Simulation summary

Compound & System & Theory & Upward displacement of the TiF after 10.25 fs [Å] & Upward displacement of the TiF after 22 fs [Å] & Upward displacement of the TiF after 35.47 fs [Å] & Upward displacement of the TiF after 51.57 fs [Å] & Upward displacement of the TiF after 74.03 fs [Å] & Upward displacement of the TiF after 104.9 fs [Å] \\
\hline
pristine TiN(100) after an uptake of 1.4 F atoms nm⁻² & recoil ejection of TiF from the surface, one run with TiF recoiling as a unit at an initial 8.762 eV along the outward normal, bound to the surface by 5 Ti–N bonds, its Ti starting 1.83 Å below the uppermost atom, 0.71 nm² supercell at 0 K & r²SCAN molecular dynamics & 0.51 & 1.04 & 1.54 & 2.01 & 2.50 & 3.01 \\